{"formula": "Ag solute at the Σ7(21-30)[0001] STGB in hcp Ru", "case": "1 solute atom per 0.61 nm²", "xc": "RPBE", "remark": "the same calculation in r2SCAN missed its lab check", "segregation energy from a substitutional site in bulk Ru (negative if bound) (most stable site) [eV]": -1.47}